DFT results

Tl3Ta2O6 (space group P63/mcm)
functional: r²SCAN+rVV10
E$_f$: -2.2 eV/atom

RaGe$_2$Te$_3$Se$_2$ (space group Fd$\bar{3}$m)
functional: r²SCAN+rVV10
E$_f$: -0.7 eV/atom

Hf$_8$O$_{15}$ (space group Imm2)
functional: DFT-r2SCAN
E$_f$: -3.6 eV/atom

Sc$_4$NbV$_3$Ir$_8$Sb$_8$ (space group P$\bar{4}$)
functional: DFT-r2SCAN
E$_f$: -0.8 eV/atom

delafossite CuTaN2 (space group R-3m)
functional: DFT-r2SCAN
E$_f$: -0.7 eV/atom

La$_2$AlI$_3$ (space group P$\bar{3}$m1)
functional: DFT-PBEsol
E$_f$: -1.2 eV/atom

RuOs (space group Pmma)
functional: DFT-r2SCAN
E$_f$: 0.0 eV/atom

Fe8OsBe6Si9 (space group Cmmm)
functional: DFT-r2SCAN
E$_f$: -0.2 eV/atom

YZnO2F (space group R3m)
functional: DFT-r2SCAN
E$_f$: -3.0 eV/atom

Cu$_2$Ge$_2$Te$_3$ (space group R$\bar{3}$m)
functional: DFT-r2SCAN
E$_f$: 0.0 eV/atom

Sc$_3$InO$_6$ (space group R3)
functional: DFT-r2SCAN
E$_f$: -3.3 eV/atom

Sc$_4$SbTe$_3$ (space group I4/mmm)
functional: r²SCAN+rVV10
E$_f$: -1.3 eV/atom

KAgSe (space group Cmcm)
functional: r²SCAN+rVV10
E$_f$: -0.8 eV/atom

InTi2O5 (space group P2/m)
functional: revTPSS
E$_f$: -2.6 eV/atom

Mg$_3$Pd$_6$Sn (space group P4/mmm)
functional: DFT-PBEsol
E$_f$: -0.6 eV/atom

Ca$_2$CuNi$_2$V$_3$O$_{12}$ (space group P2$_1$/c)
functional: r²SCAN+U
E$_f$: -2.3 eV/atom

LiNiGa$_2$ (space group P4/mmm)
functional: r²SCAN+rVV10
E$_f$: -0.3 eV/atom

YThB$_5$ (space group C2/c)
functional: DFT-r2SCAN
E$_f$: -0.6 eV/atom

tricalcium tungstate (space group Pc)
functional: r²SCAN+U
E$_f$: -3.0 eV/atom
experiment: Ca3WO6 (P21/c): formation enthalpy = -2933 kJ/mol (298 K)

TiTaC$_2$ (space group I4$_1$/amd)
functional: DFT-r2SCAN
E$_f$: -0.9 eV/atom

Cs$_2$BeGeTe$_4$ (space group Fddd)
functional: r²SCAN+rVV10
E$_f$: -0.7 eV/atom

Cs$_8$AuTl$_6$In$_5$ (space group P6$_3$/m)
functional: r²SCAN+rVV10
E$_f$: -0.3 eV/atom

NaBaMgGeN3 (space group C2/m)
functional: DFT-r2SCAN
E$_f$: -0.6 eV/atom

LiTaW3Si8N16 (space group R3m)
functional: DFT-r2SCAN
E$_f$: -1.1 eV/atom

BaPbGe (space group Pnma)
functional: DFT-r2SCAN
E$_f$: -0.6 eV/atom

Zr$_3$B$_4$N (space group P$\bar{6}$m2)
functional: DFT-r2SCAN
E$_f$: -1.3 eV/atom

Zn2SeS (space group P-4m2)
functional: DFT-r2SCAN
E$_f$: -0.9 eV/atom

Ag$_2$CdGeTe$_4$ (space group I$\bar{4}$)
functional: DFT-r2SCAN
E$_f$: -0.2 eV/atom

Al(NH$_3$)Br$_3$ (space group R3m)
functional: rev-vdW-DF2
E$_f$: -0.8 eV/atom
experiment: Al(NH3)Br3 (phase not stated): formation enthalpy = -177.6 kcal/mol (298 K)

In$_2$AlS$_4$ (space group Fd$\bar{3}$m)
functional: DFT-r2SCAN
E$_f$: -0.8 eV/atom

Cu2Be13Te14 (space group Pm)
functional: r²SCAN+rVV10
E$_f$: -0.4 eV/atom

Hg$_9$Sc$_2$Ge$_4$F$_{24}$ (space group P$\bar{3}$)
functional: r²SCAN+D4
E$_f$: -2.4 eV/atom